{"compound": "intermetallic Rh3In", "space_group": "P63/mmc, no. 194", "method": "HSE", "enthalpy of formation [eV per atom]": -0.3}
{"compound": "Cu2In", "space_group": "Cmcm", "system": "at 8 GPa", "method": "r²SCAN", "lowest ω_opt(Γ) (< 0 if imaginary) [cm⁻¹]": 91.54}
{"compound": "lead mercury zinc sulfide PbHgZn2S4", "space_group": "R3m, no. 160", "system": "using the CdHgZn2S4 cell parameters", "method": "HSE", "theoretical Eg [eV]": 1.8}
{"compound": "CuGeF6", "space_group": "P-1, no. 2", "method": "r²SCAN", "volume [Å3/atom]": 12}